Calculated properties

compound	symmetry	method	result
PbAgHo	No. 186	r2SCAN meta-GGA	abs. cross section per particle volume (small sphere in water, 400–700 nm) 12 μm²/μm³; abs. cross section per particle volume (small sphere in water, 700–1350 nm) 2.8 μm²/μm³
CaFeRuP2	I-4m2	r2SCAN meta-GGA	modulus of elasticity in shear 79.8 GPa; Young's modulus E 188 GPa; Poisson's ratio (μ) 0.18; theoretical density 5.61 g/cm3; bulk modulus −V(∂P/∂V) 77.5 GPa; universal elastic anisotropy (A<sub>U</sub>) 1.6
Cd<sub>2</sub>MnP<sub>2</sub>O<sub>8</sub>	No. 2	r2SCAN+U	m* of holes at 10° from the a-axis 4.0 m₀; effective mass of holes in a direction inclined at 14° to [1−11] 9.4 m₀; effective mass of holes in a direction inclined at 23° to [011] 28 m₀
MgCuP	P4/nmm	r2SCAN shifted to the HSE06 gap	n<sub>o</sub>(589 nm) 4.35; refractive index at 589 nm for light polarized along c 4.48
cubic IrK<sub>2</sub>Br<sub>6</sub>	-	r2SCAN+rVV10	modulus of elasticity in shear 6.8 GPa; Young's modulus E 18.5 GPa; Poisson's ratio (μ) 0.35; theoretical density 4.74 g/cm3; bulk modulus −V(∂P/∂V) 21.1 GPa; universal elastic anisotropy (A<sub>U</sub>) 4.4
Ga<sub>2</sub>Pt<sub>2</sub>YLi	No. 164	r2SCAN meta-GGA	real part of the relative permittivity at 633 nm -5.6; imaginary dielectric function ε<sub>2</sub>(633 nm) 14
AuFr<sub>2</sub>Br	No. 166	r2SCAN+rVV10	hull distance 86 meV atom⁻¹; theoretical density 6.17 g/cm3; spin-orbit-corrected formation energy per atom -1.025 eV atom⁻¹
V<sub>4</sub>SiAs<sub>2</sub>	No. 140	r2SCAN meta-GGA	heat of formation -0.6 eV atom⁻¹